Crystal  Method  Phonon-limited electrical resistivity at 300 K in the lowest-resistivity direction [μΩ cm]  Maximum-to-minimum directional resistivity ratio  Phonon contribution to the electrical resistivity at 77 K (Ziman formula) [μΩ cm]  Temperature coefficient of the phonon-limited resistivity at 300 K [% per K]  Drude transport lifetime τtr at T = 300 K [fs]  Plasma frequency (PBEsol) [eV]
L10 CdPd  PBEsol  2.10  1.98  0.61  0.348  31.5  7.04